Computed values

Within r2SCAN, the orthorhombic BaZn2As2 (001) surface (remark: on (001), O next to Ba and Zn, H to As) is found to have an EFS(H2O dissociation, adjacent fragments, r²SCAN) of -1.43 eV. Within r2SCAN, the orthorhombic HfZrN (011) surface (Pmn2_1, no. 31) (remark: on the Zr side of (011), O next to Zr, H to Hf and Zr) is found to have an EFS(H2O dissociation, adjacent fragments, r²SCAN) of -3.64 eV. the hexagonal TbPt2In (10-12) surface (P6_3/mmc, no. 194) was studied in r2SCAN (remark: on (10−12), O next to Tb, H to Pt), where its EFS(H2O dissociation, adjacent fragments, r²SCAN) equals -1.82 eV. The (012) surface of Ti3Ta2MoB4 (P2/m) was studied in r2SCAN (remark: on (012), O next to Ta and Ti, H to B, Ta and Ti), where its EFS(H2O dissociation, adjacent fragments, r²SCAN) equals -3.44 eV.